Computed values

Compound & Symmetry & Theory & Result \\
\hline
Na2NiO6Se2 & P-3 & r²SCAN+U shifted to the HSE06 gap & refractive index at long wavelengths 1.81; electronic permittivity 3.26; refractive index at 589 nm 1.84; birefringence at long wavelengths 0.158; birefringence at 589 nm 0.170; Abbe number 39 \\
Cs4F12Mg3Pb & R-3m & r²SCAN shifted to the HSE06 gap & refractive index at long wavelengths 1.54; electronic permittivity 2.36; refractive index at 589 nm 1.55; birefringence at long wavelengths 0.002; birefringence at 589 nm 0.002; Abbe number 65 \\
NiPdV2O8 & P-3m1 & r²SCAN+U shifted to the HSE06 gap & refractive index at long wavelengths 2.41; electronic permittivity 5.83; refractive index at 589 nm 2.62; birefringence at long wavelengths 0.012; birefringence at 589 nm 0.069; onset of direct absorption at 1 per μm 2.81 eV \\
Cr3H6KO14S2 & R-3m & r²SCAN+U shifted to the HSE06 gap & refractive index at long wavelengths 1.71; electronic permittivity 2.92; refractive index at 589 nm 1.73; birefringence at long wavelengths 0.024; birefringence at 589 nm 0.027; Abbe number 50 \\